DFT results

Formula	Case	Method	Remark	Result
Sc substituting for Ti at the head-to-tail 90° (101) domain wall in tetragonal PbTiO3	q = -1, defect site (0.5, 0.5, 0.5) in the nonpolar parent cell, 89 Å² of wall per defect	PBEsol on r2SCAN+rVV10 geometries	not checked against measurements; the periodic cell distorts the wall's potential step; uncorrected for its images' field, which can attract the wall	binding energy between defect and domain wall, Eb > 0 for attraction 0.118 eV; unsigned energy difference of the defect between the two domains 0.000 eV
missing O atom at the (100) 180° domain wall of ferroelectric orthorhombic ZrO2 (space group Pca2₁)	unflipped tetragonal distortion, zero polar-layer shift across the wall, q = 0, defect at x = 0.25, y = 0.75, z = 0.25 of the nonpolar parent cell, 3-fold O site, areal density 1/(51 Å²) on the wall	PBEsol on r2SCAN+rVV10 geometries	not checked against measurements; the wall slides freely from some places; the fixed cell favours places midway through a step	binding energy between defect and domain wall, Eb > 0 for attraction 0.117 eV
vacancy of Li at the 180° domain wall on (11-20) in R3c LiNbO3	Y domain wall, defect in charge state -1 at fractional (0.25, 0.25, 0.25) of the non-polar rhombohedral parent cell, 82 Å² of wall area per defect	LDA on r2SCAN+rVV10 geometries	not checked against measurements; uncorrected for its images' field, which can attract the wall	binding energy between defect and domain wall, Eb > 0 for attraction 0.085 eV; unsigned energy difference of the defect between the two domains 0.004 eV
Sc in place of Al paired with O in place of N at the 180° domain wall on (11-20) in wurtzite AlN	the armchair inversion boundary, charge +1, defect at (0.333, 0.667, 0) and (0.333, 0.667, -0.5) of the non-polar parent's cell, one defect per 107 Å² of wall	r2SCAN on r2SCAN+rVV10 geometries	not checked against measurements; uncorrected for its images' field, which can attract the wall	binding energy between defect and domain wall, Eb > 0 for attraction 0.062 eV; unsigned energy difference of the defect between the two domains 0.298 eV
a vacancy of N at the 180° domain wall on (21-30) in wurtzite GaN	an IDB* with a kink every 2½ cells, whose step moves those kinks, charge +3, one defect per 87 Å² of wall	LDA on r2SCAN+rVV10 geometries	not checked against measurements; one structure has almost no gap; uncorrected for its images' field, which can attract the wall	binding energy between defect and domain wall, Eb > 0 for attraction 0.458 eV; unsigned energy difference of the defect between the two domains 0.001 eV
La in place of Hf paired with a vacancy of O at the 180° domain wall on (010) in polar orthorhombic (Pca21) HfO2	with the tetragonal pattern reversed and the polar layers in register, which is locally Pbca, charge +1, defect at (0, 0, 0) and (-0.25, -0.25, -0.25) of the non-polar parent's cell, 3-fold O site, one defect per 53 Å² of wall	r2SCAN on r2SCAN+rVV10 geometries	not checked against measurements; the defect changes its form as the wall passes; a layer can be half reversed, so the wall's places are only nominal; uncorrected for its images' field, which can attract the wall	binding energy between defect and domain wall, Eb > 0 for attraction -0.021 eV
Si in place of Hf at the 180° domain wall on (010) in polar orthorhombic (Pca21) HfO2	with the tetragonal pattern reversed and the polar layers in register, which is locally Pbca, charge 0, defect at (0, 0, 0) of the non-polar parent's cell, one defect per 106 Å² of wall	LDA on r2SCAN+rVV10 geometries	not checked against measurements	binding energy between defect and domain wall, Eb > 0 for attraction 0.008 eV; unsigned energy difference of the defect between the two domains 0.000 eV
K replacing Pb at the 180° (100) DW in tetragonal-phase PbTiO3	coherently strained on SrTiO3, defect in the -1 charge state at (0, 0, 0) of the non-polar reference cell, areal defect density on the wall 1/65 Å⁻²	r2SCAN on r2SCAN+rVV10 geometries	not checked against measurements; uncorrected for its images' field, which can attract the wall	binding energy between defect and domain wall, Eb > 0 for attraction 0.178 eV; unsigned energy difference of the defect between the two domains 0.000 eV
missing O atom at the (100) 180° domain wall of ferroelectric orthorhombic Hf0.5Zr0.5O2 (space group Pca2₁)	with the tetragonal pattern reversed and the polar layers in register, cations ordered in planes that alternate along c, charge +1, defect at (0.25, 0.75, 0.25) of the non-polar parent's cell, 3-fold O site, one defect per 51 Å² of wall	HSE06 on r2SCAN+rVV10 geometries	not checked against measurements; the wall doesn't stay at some places; the wall slides freely from some places; uncorrected for its images' field, which can attract the wall	binding energy between defect and domain wall, Eb > 0 for attraction 0.580 eV
Y-for-Al and O-for-N co-substitution pair at the (11-20) 180° domain wall of wurtzite-structure AlN	inversion boundary with armchair geometry, one defect of charge +1 per 107 Å² of boundary, on sites (0.333, 0.667, 0) and (-0.333, 0.333, 0) of the nonpolar prototype cell	r2SCAN+rVV10	not checked against measurements; uncorrected for its images' field, which can attract the wall	binding energy between defect and domain wall, Eb > 0 for attraction 0.115 eV; unsigned energy difference of the defect between the two domains 0.000 eV
polar orthorhombic Pca2₁ HfO2 with Gd on an Hf site paired with a vacant O site at the 180° domain wall on (010)	for a complex in the +1 charge state at (0, 0, 0) and (0.25, -0.25, 0.25) of the nonpolar parent cell, 3-fold oxygen site, one complex per 53 Å² of Pbca-like wall, tetragonal distortion inverted, polar layers in registry	PBEsol on r2SCAN+rVV10 geometries	not checked against measurements; uncorrected for its images' field, which can attract the wall	binding energy between defect and domain wall, Eb > 0 for attraction 0.041 eV; unsigned energy difference of the defect between the two domains 0.000 eV
Ta in place of Hf paired with N in place of O at the 180° domain wall on (010) in polar orthorhombic (Pca21) Hf0.5Zr0.5O2	with the tetragonal pattern reversed and the polar layers in register, which is locally Pbca, cations ordered in planes that alternate along c, charge 0, defect at (0, 0, 0) and (0.25, -0.25, 0.25) of the non-polar parent's cell, 3-fold O site, one defect per 53 Å² of wall	r2SCAN+rVV10	not checked against measurements	binding energy between defect and domain wall, Eb > 0 for attraction 0.083 eV; unsigned energy difference of the defect between the two domains 0.000 eV
Ge_Al substitutional defect at the 180° DW on (21-30) in wz-AlN	kinked IDB*, kink spacing 2½ cells, migrating by kink motion, charge state +1, one defect per 82 Å² of wall	r2SCAN+rVV10	not checked against measurements; uncorrected for its images' field, which can attract the wall	binding energy between defect and domain wall, Eb > 0 for attraction 0.005 eV; unsigned energy difference of the defect between the two domains 0.000 eV
Mg_Ga substitutional defect at the 180° DW on (10-10) in wz-GaN	IDB*-type inversion domain wall (zigzag), defect in the -1 charge state, areal defect density 1/197 Å⁻²	r2SCAN on r2SCAN+rVV10 geometries	not checked against measurements; uncorrected for its images' field, which can attract the wall	binding energy between defect and domain wall, Eb > 0 for attraction 0.095 eV; unsigned energy difference of the defect between the two domains 0.000 eV
Gd in place of Hf at the 180° domain wall on (010) in polar orthorhombic (Pca21) Hf0.5Zr0.5O2	with the tetragonal pattern reversed and the polar layers in register, which is locally Pbca, cations ordered in planes that alternate along c, charge -1, defect at (0, 0, 0) of the non-polar parent's cell, one defect per 53 Å² of wall	r2SCAN+rVV10	not checked against measurements; uncorrected for its images' field, which can attract the wall	binding energy between defect and domain wall, Eb > 0 for attraction 0.051 eV; unsigned energy difference of the defect between the two domains 0.000 eV
polar orthorhombic Pca2₁ HfO2 with Y on an Hf site paired with a vacant O site at the 180° domain wall on (010)	X2^- mode keeps its sign across the DW, polar layers unshifted, q = +1, pair at (0, 0, 0) and (-0.25, -0.25, 0.25) in the nonpolar reference cell, O_3c site, 1 pair/53 Å² of DW	PBEsol on r2SCAN+rVV10 geometries	not checked against measurements; the wall slides freely from some places; uncorrected for its images' field, which can attract the wall	binding energy between defect and domain wall, Eb > 0 for attraction 1.154 eV
H in place of O at the 180° domain wall on (010) in polar orthorhombic (Pca21) HfO2	with the tetragonal pattern reversed and the polar layers in register, which is locally Pbca, charge +1, defect at (0.25, 0.75, 0.25) of the non-polar parent's cell, 3-fold O site, one defect per 53 Å² of wall	LDA on r2SCAN+rVV10 geometries	not checked against measurements; uncorrected for its images' field, which can attract the wall	binding energy between defect and domain wall, Eb > 0 for attraction 0.001 eV; unsigned energy difference of the defect between the two domains 0.000 eV
Al in place of Hf paired with a vacancy of O at the 180° domain wall on (010) in polar orthorhombic (Pca21) Hf0.5Zr0.5O2	with the tetragonal pattern kept and the polar layers in register, cations ordered in planes that alternate along c, charge +1, defect at (0, 0, 0) and (-0.25, -0.25, -0.25) of the non-polar parent's cell, 3-fold O site, one defect per 53 Å² of wall	HSE06 on r2SCAN+rVV10 geometries	not checked against measurements; the defect partly reverses its neighbours; the wall slides freely from some places; uncorrected for its images' field, which can attract the wall	binding energy between defect and domain wall, Eb > 0 for attraction 0.810 eV
Zr in place of Ti at the 180° domain wall on (100) in tetragonal PbTiO3	with a and b clamped to SrTiO3, charge 0, defect at (0.5, 0.5, 0.5) of the non-polar parent's cell, one defect per 65 Å² of wall	LDA on r2SCAN+rVV10 geometries	not checked against measurements	binding energy between defect and domain wall, Eb > 0 for attraction 0.083 eV; unsigned energy difference of the defect between the two domains 0.002 eV
180° domain wall on (11-20) in wurtzite-type AlN containing a N vacancy	defect in the +1 charge state, armchair inversion domain wall, 1 defect/107 Å² of wall	HSE06 on r2SCAN+rVV10 geometries	not checked against measurements; uncorrected for its images' field, which can attract the wall	binding energy between defect and domain wall, Eb > 0 for attraction 0.206 eV; unsigned energy difference of the defect between the two domains 0.000 eV
In in place of Ga at the 180° domain wall on (10-10) in wurtzite GaN	the zigzag inversion boundary IDB*, charge 0, one defect per 99 Å² of wall	HSE06 on r2SCAN+rVV10 geometries	not checked against measurements	binding energy between defect and domain wall, Eb > 0 for attraction 0.007 eV; unsigned energy difference of the defect between the two domains 0.000 eV
Mg-for-Al and O-for-N co-substitution pair at the (11-20) 180° domain wall of wurtzite-structure AlN	inversion boundary with armchair geometry, one defect of charge 0 per 107 Å² of boundary, on sites (0.333, 0.667, 0) and (-0.333, 0.333, 0) of the nonpolar prototype cell	r2SCAN on r2SCAN+rVV10 geometries	not checked against measurements	binding energy between defect and domain wall, Eb > 0 for attraction 0.092 eV; unsigned energy difference of the defect between the two domains 0.000 eV
Fe-for-Ti substitution complexed with V_O at a tetragonal PbTiO3 180° DW (wall plane (100))	with a and b clamped to SrTiO3, charge +1, defect at (0.5, 0.5, 0.5) and (0.5, 0, 0.5) of the non-polar parent's cell, one defect per 65 Å² of wall	r2SCAN on r2SCAN+rVV10 geometries	not checked against measurements; uncorrected for its images' field, which can attract the wall	binding energy between defect and domain wall, Eb > 0 for attraction 0.291 eV; unsigned energy difference of the defect between the two domains 0.001 eV
Sn_Al substitutional defect at the 180° DW on (11-20) in wz-AlN	defect in the +1 charge state, armchair inversion domain wall, 1 defect/107 Å² of wall	LDA on r2SCAN+rVV10 geometries	not checked against measurements; uncorrected for its images' field, which can attract the wall	binding energy between defect and domain wall, Eb > 0 for attraction -0.003 eV; unsigned energy difference of the defect between the two domains 0.000 eV